Task: estimate the rev-vdW-DF2 result for the band of the bend of OH bonded to Hf (mixed with the torsion of OH bonded to Si; one mode per cell) at the reacting site after the step Hf-O-H* + ZrCl4 → Hf-O-ZrCl3* + HCl (earlier: HfCl4 binds at O-H and loses Cl as HCl, then H2O replaces the grafted group's Cl with OH, releasing HCl (three times)) on α-cristobalite SiO2(101) with 4.9 single silanols per nm² (1.6 nm² cell) (remark: not checked against measurements; the product may have lower forms).
Answer: out-of-plane IR intensity per cell 6.3 km/mol